Calculated properties

r2SCAN+rVV10 predicts that Ta_1 on Cu(100) (remark: functionals disagree on its spin) has an energy change for site exchange with a surface atom of -1.466 eV.